DFT results

Formula & Space group & System & Theory & Remark & Energy of substitution [eV] \\
\hline
GaCuPt2Sr & I-4m2, #119 & Cu-site Ag, 1 in 5 & r2SCAN+D3(BJ)+SOC & doubtful: it includes the strain energy of another functional's geometry & 0.32 \\
Ag4TeO4S & P2_13, #198 & S-site Sn, 1 in 4 & DFT (r2SCAN) & - & 3.95 \\
AlAg2 & P2/m, #10 & Ag-site Hg (next to 10 Ag and 2 Al), 1 in 16 & DFT (LDA) & doubtful: it includes the strain energy of another functional's geometry & 0.28 \\
ZnCu3Mg2 & P6_3/mmc, #194 & Zn-site Li, 1 in 6 & DFT-PBEsol & - & 0.46 \\
black P & Cmce, #64 & substitutional Br impurity, 1 in 24 & DFT (r2SCAN) & doubtful: it includes the strain energy of another functional's geometry & 2.27 \\
TiCu2 & P6/mmm & Mg substituting for Ti, 1 in 9 & DFT-PBEsol & - & 1.15 \\
AlGa3In2As6 & P2, #3 & Ga-site Mg (site 1 of 2), 1 in 6 & DFT-PBEsol & - & 0.30 \\
Al4Ag6Y & P-6m2, #187 & Ag-site Cd (11-fold site), 1 in 18 & DFT-PBEsol & - & 0.25 \\
Ga6Pt4Ca & P-6m2, #187 & Ga-site Al (5-fold site), 1 in 18 & SevenNet-0 (machine-learned potential) & - & -0.59 \\
In5Ga3As8 & Pmm2 & P substituting for As (site 1 of 6), 1 in 16 & SevenNet-0 (machine-learned potential) & - & -0.04 \\
InCu3BaS4 & Ama2, #40 & In-site Zn, 1 in 4 & AM05 & doubtful: it includes the strain energy of another functional's geometry & 0.02 \\
InIrCa2N & P4/mmm, #123 & Ir-site Mn, 1 in 6 & MACE-MPA-0 (machine-learned potential) & - & -0.08 \\
Ti4GeN2 & Cmcm, #63 & Ti-site Pb (14-fold site), 1 in 24 & DFT-PBEsol & - & 4.92 \\
beta-GaSe & P6_3/mmc, #194 & Ga-site Au, 1 in 16 & DFT (LDA) & doubtful: it includes the strain energy of another functional's geometry & 1.89 \\
Pt3VS8 & P-3m1, #164 & Pt-site Rh (site 1 of 2), 1 in 9 & SevenNet-0 (machine-learned potential) & doubtful: it includes the strain energy of another functional's geometry & 0.05 \\
NbLi2O3 & C2/m, #12 & Nb-site vanadium, 1 in 6 & SCAN+rVV10 & doubtful: it includes the strain energy of another functional's geometry & -0.23 \\
HfZr4Zn5 & P4/mmm & Ta substituting for Hf, 1 in 4 & vdW-DF2 & doubtful: it includes the strain energy of another functional's geometry & 0.93 \\
GaS & R-3m, #166 & S-site Pb, 1 in 14 & rVV10 & - & 3.44 \\
CuSc4YS8 & R3m, #160 & S-site Br (next to 1 Cu and 3 Sc), 1 in 16 & WC & doubtful: it includes the strain energy of another functional's geometry & 0.17 \\
NiPd3 & C2/m, #12 & Pd-site Pt (site 1 of 3), 1 in 24 & DFT-PBEsol & - & -0.18 \\
Cu3PS2Se2 & Pmn21 & Te substituting for Se (site 1 of 2), 1 in 8 & vdW-DF-C09 & doubtful: it includes the strain energy of another functional's geometry & 0.67 \\
Al2In5Sb7 & Cm, #8 & Al-site Ga (site 1 of 2), 1 in 6 & DFT (r2SCAN) & - & 0.13 \\
ordered GaAs0.5Sb0.5 & Cm, #8 & Ga-site Zn (site 4 of 8), 1 in 24 & hybrid DFT (HSE06) & - & 0.59 \\
beta′-MoO3 & - & Mo-site Rh (site 2 of 2), 1 in 8 & DFT-PBEsol & - & 7.55 \\